First-principles data

1. Na9Sr(CN2)5(N3) in P4/mmm, (001) surface: DFT-r2SCAN (remark: may be polar) surface energy σ 0.59 J/m2
2. Ag2CdGeS4 in Pmn21, (230) surface: DFT-r2SCAN (remark: perhaps lowered by a distortion) surface energy σ 0.30 J/m2
3. SrErS2 in R-3m, (10-14) surface: DFT-r2SCAN surface energy σ 0.61 J/m2
4. W₄Sc₃CoY₄O₂₄(001) in P1, No. 1, treated as non-magnetic: r²SCAN+rVV10 surface energy σ 1.57 J/m2